Computed values

triclinic Ga<sub>3</sub>AlP<sub>2</sub>SbAs (space group P1); rSCAN (remark: doubtful: it includes the strain energy of another functional's geometry); energy relative to the composition-weighted average of Ga<sub>3</sub>AlP<sub>2</sub>Sb<sub>2</sub> and Ga<sub>3</sub>AlP<sub>2</sub>As<sub>2</sub> in their Pm forms 11.71 meV/atom